DFT results

Task: estimate the one-shot HSE06 on r²SCAN+rVV10 orbitals and geometries result for a freestanding Hf0.5Zr0.5O2 membrane with (100) faces and 5 cation layers, derived from the centrosymmetric Pbcn polymorph (indices based on a 4.9 × 5.7 × 5.2 Å unit cell, layered Hf/Zr ordering, bare surfaces) (remark: not checked against measurements; the k-mesh can miss a band edge).
Answer: ionisation potential averaged over the two faces 8.34 eV, electron affinity χ (two-surface average) 2.71 eV and calculated band gap (counting any surface states) 5.63 eV

Q: What does r²SCAN+rVV10 give for a vacuum-separated ZrO2 (100) slab containing 12 cation layers and constructed from the monoclinic structure (space group P21/c) (nothing adsorbed on either face) (remark: not checked against measurements; the k-mesh can miss a band edge)?
A: The ionisation potential averaged over the two faces is 7.52 eV, the electron affinity χ (two-surface average) is 3.62 eV and the calculated band gap (counting any surface states) is 3.91 eV.

Task: estimate the r²SCAN+rVV10 result for a free-standing (110) film of 5 cation layers cut from rutile (P42/mnm) SnO2 (bare) (remark: the same calculation in HSE06 missed its lab check; the k-mesh can miss a band edge).
Answer: IP (bulk VBM, average of both sides) 8.20 eV

Q: What does r²SCAN+rVV10 give for a vacuum-separated HfO2 (111) slab containing 5 cation planes and constructed from the non-centrosymmetric orthorhombic structure (space group Pca2_1) (polar axis ∥ c, biaxial strain ε = +3%, 1 × (OH⁻ on the +P face, H⁺ on the −P face) added per 48 Å² surface cell) (remark: not checked against measurements; sensitive to the arrangement of H; the k-mesh can miss a band edge)?
A: The ionisation energy of the positively polarised face is 6.91 eV, the ionization energy of the negative polar surface is 6.04 eV, the EA (positive polar face) is 2.37 eV, the electron affinity E_vac − EC on the side with negative bound polarization charge is 1.49 eV and the calculated band gap (counting any surface states) is 4.55 eV.

Task: estimate the r²SCAN+rVV10 result for a free-standing (100) film of 8 cation layers cut from body-centred tetragonal (P42/mnm) ZnO (indexing cell: 5.5 × 5.5 × 3.3 Å, adsorbates: none) (remark: the same calculation in HSE06 missed its lab check; the k-mesh can miss a band edge).
Answer: IP (bulk VBM, average of both sides) 6.08 eV

Task: estimate the r²SCAN+rVV10 result for a freestanding 3-cation-layer (100) slab cleaved from bulk C2/m β-Ga2O3 (indexing cell: 12.2 × 3.0 × 5.8 Å, adsorbates: none) (remark: not checked against measurements; the k-mesh can miss a band edge).
Answer: ionisation energy I measured to the upper of the slab's two vacuum levels 8.23 eV, ionisation energy on the lower-vacuum-level side 6.18 eV, depth of the conduction band minimum below the higher of the two surface vacuum levels 6.37 eV, E_vac − E_CBM on the side where the vacuum level is lower 4.32 eV and calculated band gap (counting any surface states) 1.86 eV

Task: estimate the r²SCAN+rVV10 result for a (11-20)-cut slab of B4 (wurtzite, P63mc) GaN with 10 cationic layers and vacuum on both sides (NH3 adsorbed on both faces, 1 per 29 Å² on each) (remark: the same calculation in HSE06 missed its lab check; sensitive to the arrangement of H; the k-mesh can miss a band edge).
Answer: IP (bulk VBM, average of both sides) 5.44 eV

Task: estimate the one-shot HSE06 on r²SCAN+rVV10 orbitals and geometries result for a free-standing (11-20) film of 6 cation layers cut from α (corundum, R-3c) Al2O3 (indexed on a 4.8 × 4.8 × 13.0 Å cell, with 2 HF taken up on each face per 36 Å² cell) (remark: this method missed its lab check; sensitive to the arrangement of H; the k-mesh can miss a band edge).
Answer: IP (bulk VBM, average of both sides) 8.88 eV